Calculated properties

We ran r2SCAN on the (001) face of orthorhombic Zn2PtSc (Pmmn, No. 59) (outermost layer 2 Zn, subsurface Pt) and found that its surface energy γ is 1.4 J m⁻². We ran r²SCAN with HSE06 band edges on an O_i center in orthorhombic ordered Ba0.75Sr0.25O (Cmmm, No. 65) (in the growth environment that most promotes this defect) (remark: further charges may be stable) and found that its energy of defect formation with the Fermi level at the gap centre is 0.83 eV. We ran r²SCAN with HSE06 band edges on a Ga_S center in monoclinic GaAuS2 (Cc, No. 9) (lattice site 4a (0.17 0.38 0.18), growth environment most favourable for its incorporation) (remark: further charges may be stable) and found that its formation energy E_f of the defect with charge +3 for a Fermi level at the top of the valence band is 3.55 eV, its formation energy E_f of the defect with charge +2 for a Fermi level at the top of the valence band is 3.22 eV, its formation energy E_f of the defect with charge +1 for a Fermi level at the top of the valence band is 3.11 eV, its formation energy E_f of the defect with charge 0 for a Fermi level at the top of the valence band is 3.85 eV, its formation energy E_f of the defect with charge -1 for a Fermi level at the top of the valence band is 4.81 eV and its formation energy E_f of the defect with charge -2 for a Fermi level at the top of the valence band is 6.74 eV. When Zn on Ga's site in Ga(IO3)3 (P63) is calculated with HSE06 (remark: further charges may be stable), the (+/3+) CTL above the VBM is 0.61 eV, the (+/3+) CTL below the CBM is 4.30 eV, the (−/+) CTL above the VBM is 0.97 eV and the (−/+) CTL below the CBM is 3.93 eV. When a neutral Ge vacancy in orthorhombic CuGeO3 (Pmma) (Ge-rich) is calculated with r²SCAN+rVV10, the unrelaxed formation energy E_f is 10.67 eV and the variation of the total magnetic moment is 2 μB. We ran r2SCAN on a self-trapped hole in NaCa2IO6 (P21/c) and found that its energy gain of the trapped state over the delocalized state is 0.91 eV, its E_t − E_v is 2.36 eV and its strain energy of the distorted lattice is 1.45 eV. When the (100) face of cubic ZnPtCoTi (F-43m, No. 216) (outermost layer CoPt, subsurface TiZn and, on the other side, outermost layer TiZn, subsurface CoPt) is calculated with r2SCAN, the avg. surface energy γ_s is 2.49 J m⁻² and the mean tensile surface stress τ (in-plane average) is 2.8 N/m. We ran r²SCAN with HSE06 band edges on Li on Mg's site in MgSnN2 (Pna21) (remark: further charges may be stable) and found that its no. of unpaired electrons for defect charge 0 is 1 and its no. of unpaired electrons for defect charge -1 is 0.00. When the (001) face of tetragonal Cu6BaAs2 (P4/mmm, No. 123) (outermost layer a half-occupied layer of Ba, subsurface As) is calculated with r2SCAN, the surface energy γ is 0.6 J m⁻². We ran HSE06 on a N_S center in monoclinic LaSbS2Br2 (P21/c, No. 14) (Wyckoff 4e, x = 0.16, y = 0.67, z = 0.8) (remark: further charges may be stable) and found that its (−/+) CTL above the VBM is 0.74 eV and its (−/+) CTL below the CBM is 2.25 eV. When a H_i center in orthorhombic Y2S3 (Pnma, No. 62) (in the growth environment that most promotes this defect) is calculated with r²SCAN with HSE06 band edges, the energy of defect formation with the Fermi level at the gap centre is 0.77 eV. When a V_Hg center in defect chalcopyrite Al2HgSe4 is calculated with r²SCAN with HSE06 band edges (remark: further charges may be stable), the (2−/−) CTL above the VBM is 1.30 eV and the (2−/−) CTL below the CBM is 1.11 eV.